DFT results

| formula | symmetry | system | method | remark | result | lab value |
|---|---|---|---|---|---|---|
| ZrRh2Li | P4/mmm | - | DFT-HSE06 | - | lowest optical phonon at the zone centre (negative if imaginary) 129.2 cm⁻¹ | - |
| KLu2FeO6 | R-3 | - | rev-vdW-DF2+U | - | net moment 0.30 μB per atom | - |
| In4Al3P6As | Cm | - | DFT (LDA) | - | mean electron mass 0.11 electron masses | - |
| BaPtAl2 | R3m | - | PET-OMat-S (machine-learned potential) | - | bulk modulus 55 GPa | - |
| kesterite Cu2ZnSnSe4 | I-4 | - | HISS+SOC | - | calculated smallest direct gap 1.089 eV | band gap = 1.0 eV (kesterite, approximate value) |
| Al2SSe2 | I41md | - | PBEsol+D3 | doubtful: it includes the strain energy of another functional's geometry | energy of formation -0.85 eV per atom | - |
| LaSBr (lanthanum sulfide bromide) | Pmmn | in the DySBr lattice | rVV10 | - | mean distance to the nearest neighbour 2.867 Å; mean distance from the La site to its 6 nearest neighbours 2.881 Å | - |
| Ra3SrTe4 | Cmmm | - | DFT (LDA) | - | energy of formation -1.67 eV per atom | - |